Simulation summary

decomposition of surface-bound Cu(CF3C(O)CC(CF3)O) to adsorbed Cu and adsorbed CF3C(O)CC(CF3)O on copper (111)
functional: harmonic transition-state theory on rev-vdW-DF2
remark: this method missed its lab check on barriers
log10 of the rate constant of the forward reaction in s⁻¹ at 200 °C: 10.4
log10 of the rate constant of the forward reaction in s⁻¹ at 300 °C: 10.7
log10 of the rate constant of the forward reaction in s⁻¹ at 400 °C: 11.0
log10 of the site-normalized backward rate constant in s⁻¹ at unit coverages, 300 °C: 12.3

the reaction CHC* → CH* + C* on Ni/Si-terminated NiSi(111)
functional: harmonic transition-state theory on RPBE//rev-vdW-DF2
remark: the saddle has no imaginary mode on a rigid slab; the surface itself rearranges; the barrier may be too low, as DFT didn't follow the whole path
log10 of the rate constant of the forward reaction in s⁻¹ at 200 °C: -3.2
log10 of the rate constant of the forward reaction in s⁻¹ at 300 °C: -0.4
log10 of the rate constant of the forward reaction in s⁻¹ at 400 °C: 1.7

CCHCH2CCCHCHC* dissociation into CHCCCH2CHC* and CHC* on Rh(211)
functional: harmonic transition-state theory on r2SCAN+rVV10//rev-vdW-DF2
remark: the same calculation in rev-vdW-DF2 missed its lab check on barriers; the slab's lower magnetic state isn't used
log10 of the rate constant of the forward reaction in s⁻¹ at 200 °C: -0.5
log10 of the rate constant of the forward reaction in s⁻¹ at 300 °C: 2.0
log10 of the rate constant of the forward reaction in s⁻¹ at 400 °C: 3.7
log10 of the site-normalized backward rate constant in s⁻¹ at unit coverages, 300 °C: -2.8

the reaction CH2NH* → CHNH* + H* on Al/Co-terminated CoAl(110)
functional: harmonic transition-state theory on RPBE//rev-vdW-DF2
log10 of the rate constant of the forward reaction in s⁻¹ at 200 °C: 12.9
log10 of the rate constant of the forward reaction in s⁻¹ at 300 °C: 13.0
log10 of the rate constant of the forward reaction in s⁻¹ at 400 °C: 13.0
log10 of the site-normalized backward rate constant in s⁻¹ at unit coverages, 300 °C: 7.5
reactive sticking coefficient at 300 °C (log10): 0.0

conversion of adsorbed CHCHCHCHC and adsorbed oxygen into adsorbed CCHCHCHC and adsorbed OH on Ir(211)
functional: harmonic transition-state theory on r2SCAN+rVV10//rev-vdW-DF2
remark: the same calculation in rev-vdW-DF2 missed its lab check on barriers; the barrier may be far too high, as the path may not begin at the reactant's lowest pose
log10(k_f/s⁻¹) at 200 °C, per site at unit coverages: -0.5
log10(k_f/s⁻¹) at 300 °C, per site at unit coverages: 1.9
log10(k_f/s⁻¹) at 400 °C, per site at unit coverages: 3.6
log10 of the site-normalized backward rate constant in s⁻¹ at unit coverages, 300 °C: 1.3

H-transfer step from adsorbed CHNC to the Co(0001) surface, CHNC* → CNC* + H*
functional: harmonic transition-state theory on rev-vdW-DF2
remark: this method missed its lab check on barriers
log10 of the rate constant of the forward reaction in s⁻¹ at 200 °C: 7.6
log10 of the rate constant of the forward reaction in s⁻¹ at 300 °C: 8.5
log10 of the rate constant of the forward reaction in s⁻¹ at 400 °C: 9.2
log10 of the site-normalized backward rate constant in s⁻¹ at unit coverages, 300 °C: 8.3

H-transfer step from adsorbed CH2CH2I to the Mo(110) surface, CH2CH2I* → CH2CHI* + H*
functional: harmonic transition-state theory on RPBE//rev-vdW-DF2
remark: the path may rise further; only an estimate, as no saddle converged; a reactant or product has no intact minimum
log10 of the rate constant of the forward reaction in s⁻¹ at 200 °C: 10.4
log10 of the rate constant of the forward reaction in s⁻¹ at 300 °C: 10.8
log10 of the rate constant of the forward reaction in s⁻¹ at 400 °C: 11.0

Cl-transfer step from adsorbed SiHCl2 to the Ru(0001) surface, SiHCl2* → SiHCl* + Cl*
functional: harmonic transition-state theory on rev-vdW-DF2
remark: this method missed its lab check on barriers; the barrier may be far too high, as the path may not begin at the reactant's lowest pose
log10 of the rate constant of the forward reaction in s⁻¹ at 200 °C: 6.0
log10 of the rate constant of the forward reaction in s⁻¹ at 300 °C: 7.1
log10 of the rate constant of the forward reaction in s⁻¹ at 400 °C: 7.9
log10 of the site-normalized backward rate constant in s⁻¹ at unit coverages, 300 °C: 1.7

Ti(NH3)Br2(a) → Ti(NH3)Br(a) + Br(a) on TiN(100)-N/Ti
functional: harmonic transition-state theory on r2SCAN+rVV10//rev-vdW-DF2
remark: the same calculation in rev-vdW-DF2 missed its lab check on barriers
log10 of the rate constant of the forward reaction in s⁻¹ at 200 °C: 3.9
log10 of the rate constant of the forward reaction in s⁻¹ at 300 °C: 5.7
log10 of the rate constant of the forward reaction in s⁻¹ at 400 °C: 6.8

the reaction OSiO* → SiO* + O* on Si-terminated tetragonal MoSi2(112)
functional: harmonic transition-state theory on rev-vdW-DF2
remark: this method missed its lab check on barriers; the surface itself rearranges
log10 of the rate constant of the forward reaction in s⁻¹ at 200 °C: 1.6
log10 of the rate constant of the forward reaction in s⁻¹ at 300 °C: 3.7
log10 of the rate constant of the forward reaction in s⁻¹ at 400 °C: 5.1
log10 of the site-normalized backward rate constant in s⁻¹ at unit coverages, 300 °C: 8.8

Br atom transfer from adsorbed SiBr3I to the Si-terminated NbSi2(10-12) surface, leaving SiBr2I*
functional: harmonic transition-state theory on rev-vdW-DF2
remark: this method missed its lab check on barriers; only an estimate, as no saddle converged
log10 of the rate constant of the forward reaction in s⁻¹ at 200 °C: 8.7
log10 of the rate constant of the forward reaction in s⁻¹ at 300 °C: 9.4
log10 of the rate constant of the forward reaction in s⁻¹ at 400 °C: 9.9
log10 of the site-normalized backward rate constant in s⁻¹ at unit coverages, 300 °C: -4.5
reactive sticking coefficient at 300 °C (log10): -2.1

H atom transfer from adsorbed CH3C(CH2)NCCH2 to the Si-terminated CoSi2(111) surface, leaving CH3C(CH)NCCH2*
functional: harmonic transition-state theory on rev-vdW-DF2
remark: this method missed its lab check on barriers
log10 of the rate constant of the forward reaction in s⁻¹ at 200 °C: 9.4
log10 of the rate constant of the forward reaction in s⁻¹ at 300 °C: 9.9
log10 of the rate constant of the forward reaction in s⁻¹ at 400 °C: 10.3
log10 of the site-normalized backward rate constant in s⁻¹ at unit coverages, 300 °C: 8.0
reactive sticking coefficient at 300 °C (log10): 0.0

cyclo[CH(SiCl)CHCHCHCH]* to cyclo[CH(Si)CHCHCHCH]* + Cl* over Si-terminated C54-TiSi2(111)
functional: harmonic transition-state theory on r2SCAN+rVV10//rev-vdW-DF2
remark: the same calculation in rev-vdW-DF2 missed its lab check on barriers
log10 of the rate constant of the forward reaction in s⁻¹ at 200 °C: 2.6
log10 of the rate constant of the forward reaction in s⁻¹ at 300 °C: 4.0
log10 of the rate constant of the forward reaction in s⁻¹ at 400 °C: 5.0
log10 of the site-normalized backward rate constant in s⁻¹ at unit coverages, 300 °C: 7.2

surface reaction Ru(CH3)Cl(CO)3* + H* → RuCl(CO)3* + CH4* on the Al-terminated RuAl(100) surface
functional: harmonic transition-state theory on r2SCAN+rVV10//rev-vdW-DF2
remark: the same calculation in rev-vdW-DF2 missed its lab check on barriers
log10(k_f/s⁻¹) at 200 °C, per site at unit coverages: 2.0
log10(k_f/s⁻¹) at 300 °C, per site at unit coverages: 3.9
log10(k_f/s⁻¹) at 400 °C, per site at unit coverages: 5.2
log10 of the site-normalized backward rate constant in s⁻¹ at unit coverages, 300 °C: -7.9

reaction Ti(CH3)2Cp2* + H* → Ti(CH3)2(Cp)* + CpH* on Al-terminated Al3Ti(110)
functional: harmonic transition-state theory on r2SCAN+rVV10//rev-vdW-DF2
remark: the same calculation in rev-vdW-DF2 missed its lab check on barriers; may include the slab's own magnetism; only an estimate, as no saddle converged
log10(k_f/s⁻¹) at 200 °C, per site at unit coverages: -5.7
log10(k_f/s⁻¹) at 300 °C, per site at unit coverages: -2.3
log10(k_f/s⁻¹) at 400 °C, per site at unit coverages: 0.1
log10 of the site-normalized backward rate constant in s⁻¹ at unit coverages, 300 °C: -4.4

NO_ads → N_ads + O_ads on Al3Sc(111), Al/Sc-terminated
functional: harmonic transition-state theory on optB88-vdW//rev-vdW-DF2
remark: the same calculation in rev-vdW-DF2 missed its lab check on barriers
log10 of the rate constant of the forward reaction in s⁻¹ at 200 °C: 11.8
log10 of the rate constant of the forward reaction in s⁻¹ at 300 °C: 12.1
log10 of the rate constant of the forward reaction in s⁻¹ at 400 °C: 12.3
log10 of the site-normalized backward rate constant in s⁻¹ at unit coverages, 300 °C: -20.2

reaction Ru(PF3)* → Ru* + PF3* on Ru/Si-terminated CsCl-type RuSi(110)
functional: harmonic transition-state theory on r2SCAN+rVV10//rev-vdW-DF2
remark: the same calculation in rev-vdW-DF2 missed its lab check on barriers; the saddle has no imaginary mode on a rigid slab; the surface itself rearranges; an earlier saddle may be higher
log10 of the rate constant of the forward reaction in s⁻¹ at 200 °C: 2.6
log10 of the rate constant of the forward reaction in s⁻¹ at 300 °C: 4.2
log10 of the rate constant of the forward reaction in s⁻¹ at 400 °C: 5.4
log10 of the site-normalized backward rate constant in s⁻¹ at unit coverages, 300 °C: 3.7

the reaction Ir(CH2CHCH2)(CO)* → Ir(CH2CHCH2)* + CO* on Al/Ir-terminated IrAl(110)
functional: harmonic transition-state theory on RPBE//rev-vdW-DF2
log10 of the rate constant of the forward reaction in s⁻¹ at 200 °C: 6.3
log10 of the rate constant of the forward reaction in s⁻¹ at 300 °C: 7.4
log10 of the rate constant of the forward reaction in s⁻¹ at 400 °C: 8.1
log10 of the site-normalized backward rate constant in s⁻¹ at unit coverages, 300 °C: 6.1

Al(CH3CH(CH2)CH3)3I* → Al(CH3CH(CH2)CH3)3* + I* on the Al-terminated γ-TiAl(110) surface
functional: harmonic transition-state theory on r2SCAN+rVV10//rev-vdW-DF2
remark: the same calculation in rev-vdW-DF2 missed its lab check on barriers; the slab's lower magnetic state isn't used
log10 of the rate constant of the forward reaction in s⁻¹ at 200 °C: 9.4
log10 of the rate constant of the forward reaction in s⁻¹ at 300 °C: 10.0
log10 of the rate constant of the forward reaction in s⁻¹ at 400 °C: 10.5
log10 of the site-normalized backward rate constant in s⁻¹ at unit coverages, 300 °C: 10.0

reaction IrCl(CO)3* + Si* → Ir(CO)3* + SiCl* on Si-terminated IrSi(011) (axes b < a < c)
functional: harmonic transition-state theory on RPBE//rev-vdW-DF2
log10(k_f/s⁻¹) at 200 °C, per site at unit coverages: 4.1
log10(k_f/s⁻¹) at 300 °C, per site at unit coverages: 5.6
log10(k_f/s⁻¹) at 400 °C, per site at unit coverages: 6.7
log10 of the site-normalized backward rate constant in s⁻¹ at unit coverages, 300 °C: 1.1

Mo(NH3)F6* → Mo(NH2)F6* + H* on the Mo/N-terminated β-Mo2N(001) surface
functional: harmonic transition-state theory on rev-vdW-DF2
remark: this method missed its lab check on barriers; the barrier may be too low, as DFT didn't follow the whole path
log10 of the rate constant of the forward reaction in s⁻¹ at 200 °C: -6.3
log10 of the rate constant of the forward reaction in s⁻¹ at 300 °C: -3.3
log10 of the rate constant of the forward reaction in s⁻¹ at 400 °C: -1.2
log10 of the site-normalized backward rate constant in s⁻¹ at unit coverages, 300 °C: -2.4

Mo(CO)3(ads) → Mo(CO)2(ads) + CO(ads) on Mo3Si(110) with Si termination
functional: harmonic transition-state theory on rev-vdW-DF2
remark: this method missed its lab check on barriers; an earlier saddle may be higher
log10 of the rate constant of the forward reaction in s⁻¹ at 200 °C: 7.1
log10 of the rate constant of the forward reaction in s⁻¹ at 300 °C: 8.0
log10 of the rate constant of the forward reaction in s⁻¹ at 400 °C: 8.7
log10 of the site-normalized backward rate constant in s⁻¹ at unit coverages, 300 °C: 9.8

the reaction CHCCHCC* → CCCHCC* + H* on Al/Rh-terminated RhAl(110)
functional: harmonic transition-state theory on RPBE//rev-vdW-DF2
log10 of the rate constant of the forward reaction in s⁻¹ at 200 °C: 3.2
log10 of the rate constant of the forward reaction in s⁻¹ at 300 °C: 5.0
log10 of the rate constant of the forward reaction in s⁻¹ at 400 °C: 6.3
log10 of the site-normalized backward rate constant in s⁻¹ at unit coverages, 300 °C: 6.5

the reaction Zn(dmap)* → Zn* + dmap* on Ni(111), dmap: 1-dimethylamino-2-propoxide
functional: harmonic transition-state theory on rev-vdW-DF2
remark: this method missed its lab check on barriers
log10 of the rate constant of the forward reaction in s⁻¹ at 200 °C: 6.6
log10 of the rate constant of the forward reaction in s⁻¹ at 300 °C: 7.7
log10 of the rate constant of the forward reaction in s⁻¹ at 400 °C: 8.5
log10 of the site-normalized backward rate constant in s⁻¹ at unit coverages, 300 °C: 7.0

reaction B2* → 2 B* on Si-terminated MnP-type RhSi(011) (axes b < a < c)
functional: harmonic transition-state theory on RPBE//rev-vdW-DF2
remark: the saddle has no imaginary mode on a rigid slab
log10 of the rate constant of the forward reaction in s⁻¹ at 200 °C: -0.6
log10 of the rate constant of the forward reaction in s⁻¹ at 300 °C: 1.8
log10 of the rate constant of the forward reaction in s⁻¹ at 400 °C: 3.5
log10 of the site-normalized backward rate constant in s⁻¹ at unit coverages, 300 °C: 8.9

reaction SiHCl* → SiCl* + H* on Si-terminated ZrSi2(021) (axes c < a < b)
functional: harmonic transition-state theory on rev-vdW-DF2
remark: this method missed its lab check on barriers; the barrier may be too low, as DFT didn't follow the whole path
log10 of the rate constant of the forward reaction in s⁻¹ at 200 °C: 11.9
log10 of the rate constant of the forward reaction in s⁻¹ at 300 °C: 12.0
log10 of the rate constant of the forward reaction in s⁻¹ at 400 °C: 12.1
log10 of the site-normalized backward rate constant in s⁻¹ at unit coverages, 300 °C: 6.4

H atom transfer from adsorbed CH3CCH to the Si-terminated NiSi2(111) surface, leaving CH2CCH*
functional: harmonic transition-state theory on RPBE//rev-vdW-DF2
log10 of the rate constant of the forward reaction in s⁻¹ at 200 °C: 2.3
log10 of the rate constant of the forward reaction in s⁻¹ at 300 °C: 4.1
log10 of the rate constant of the forward reaction in s⁻¹ at 400 °C: 5.3
log10 of the site-normalized backward rate constant in s⁻¹ at unit coverages, 300 °C: 7.9
reactive sticking coefficient at 300 °C (log10): -5.8

conversion of adsorbed C2H2 and adsorbed oxygen into adsorbed CHC and adsorbed OH on W(110)
functional: harmonic transition-state theory on r2SCAN+rVV10//rev-vdW-DF2
remark: the same calculation in rev-vdW-DF2 missed its lab check on barriers
log10(k_f/s⁻¹) at 200 °C, per site at unit coverages: -7.0
log10(k_f/s⁻¹) at 300 °C, per site at unit coverages: -3.5
log10(k_f/s⁻¹) at 400 °C, per site at unit coverages: -1.0
log10 of the site-normalized backward rate constant in s⁻¹ at unit coverages, 300 °C: 7.7

Ta(CH3)3Cl2 + Al(CH3)2Cl → Ta(CH3)3Cl + Al(CH3)2Cl2 reaction with all species adsorbed on Al-terminated Al3Ta(110)
functional: harmonic transition-state theory on optB88-vdW//rev-vdW-DF2
remark: the same calculation in rev-vdW-DF2 missed its lab check on barriers; an adsorbed state has a lower form, perhaps behind a barrier; only an estimate, as no saddle converged; further bonds break past the saddle
log10(k_f/s⁻¹) at 200 °C, per site at unit coverages: 2.6
log10(k_f/s⁻¹) at 300 °C, per site at unit coverages: 4.4
log10(k_f/s⁻¹) at 400 °C, per site at unit coverages: 5.7